| compound | space group | system | method | remark | result |
|---|---|---|---|---|---|
| CaPd4As2(211) surface | #136 | - | r2SCAN | - | surface formation energy 1.01 J m⁻² |
| SrNi4O8 | R-3m | (0001) surface | r2SCAN+U | - | surface formation energy 0.82 J m⁻² |
| AgIn5Te8 | #111 | - | the study of doping limits (r2SCAN+rVV10, against HSE06's band edges) | - | CBM energy minus n-type Fermi-level pinning energy 0.18 eV; p-type doping limit relative to the valence band maximum 0.35 eV |
| YRu2P2(001) surface | #139 | - | r2SCAN | - | r2SCAN E_ad(H2O) -0.85 eV; r2SCAN E_ad(NH3) -0.99 eV; ΔE_ad(H2O) − ΔE_ad(NH3) from DFT with r²SCAN 0.141 eV |
| Ba2Ga7Sn | #99 | - | r2SCAN+rVV10 | - | net spin moment 0.00 μ_B/atom |
| M-LiTa3O8 | - | - | r2SCAN | - | electron self-trapping energy 0.16 eV; energy of the self-trapped electron level below the conduction band edge 0.79 eV |
| YTa(PO4)2(SeO4) | #9 | - | r2SCAN | - | net spin moment 0.00 μ_B/atom |
| Ti2NbSi | P42/n | (210) surface | r2SCAN | - | electron work function 4.08 eV |
| CaCu2Al5 | #71 | - | r2SCAN | - | volume per atom 17.1 Å^3/atom |
| TlAl31N32 | #215 | - | r2SCAN | - | rigidity modulus 127 GPa; Young's modulus E 317 GPa |
| spinel mercury chromite | - | - | r2SCAN+rVV10 | - | bulk modulus K 186 GPa |
| Pd15TiSe32 | #1 | - | HSE06 | - | calculated band gap E_g 0.00 eV |
| Cr2AlC MAX phase | P63/mmc | (10-10) surface | r2SCAN | - | ΔE_ads of undissociated H2O at the r²SCAN level -0.64 eV |
| CsEuAsSe3 | #14 | - | r2SCAN+rVV10 | - | volume per atom 30.9 Å^3/atom |
| Hf3Al2N | #213 | - | HSE06 | - | calculated band gap E_g 0.00 eV |
| HgBiSb | #156 | - | r2SCAN | - | rigidity modulus 12 GPa; Young's modulus E 29 GPa |
| Mg2Rh4GaGe(112) surface | #123 | - | r2SCAN | - | r²SCAN ΔE_ads(H) -0.80 eV |
| PaTc2Ga | #225 | - | r2SCAN | - | volume per atom 17.0 Å^3/atom |
| Na5Gd4Si4O16F | #82 | - | r2SCAN | - | bulk modulus K 111 GPa |
| Tl2PbO4 | #62 | - | HSE06 | - | net spin moment 0.00 μ_B/atom |
| Zn2Si2SbAs3 | C2 | - | r2SCAN+rVV10 | - | rigidity modulus 44 GPa; Young's modulus E 111 GPa |
| Cs6SI4 | #167 | - | HSE06 | - | calculated band gap E_g 2.98 eV |
| NiV2O6 (nickel metavanadate) | #2 | (100) facet | r2SCAN+U | - | surface formation energy 0.72 J m⁻² |
| Li2Mn3I8 | #166 | - | HSE06 | - | calculated band gap E_g 3.60 eV |
| Sc(SeO3)Cl | #62 | - | r2SCAN+rVV10 | - | bulk modulus K 60 GPa |
| ZrGe (zirconium monogermanide) | #62 | - | LDA | - | net spin moment 0.00 μ_B/atom |
| Dy2Ni3Si5 | Ibam | - | r2SCAN | 4f moments left out | net spin moment 0.00 μ_B/atom |
| Mg3ZnS4 | #31 | - | r2SCAN+rVV10 | - | calculated band gap E_g 3.75 eV |
| Ba2HoBiO6 | #225 | - | r2SCAN | - | formation energy per atom -2.69 eV/atom |
| Ni3O(OH)4 | #12 | - | r2SCAN+U | - | formation energy per atom -1.12 eV/atom |
| Tl2BaTe2 | #166 | - | optB86b-vdW | - | net spin moment 0.00 μ_B/atom |
| MnN (manganese mononitride) | #194 | - | r2SCAN | - | rigidity modulus 67 GPa; Young's modulus E 179 GPa |